DFT results

Ge(110) with 1 ML on-top H (one per top Ge) and 26.5 O/nm² adsorbed, 1.36 nm² cell; r²SCAN+rVV10 (remark: a rebuilt layer, which a real surface needn't reach; from a provisional projection); average back-bond ICOHP to Ge before surface modification (bonds that stay intact, surface Ge that receives 3 added O) -5.31 eV; ⟨ICOHP⟩ of intact Ge–Ge backbonds, after modification, surface Ge with 3 added O -5.46 eV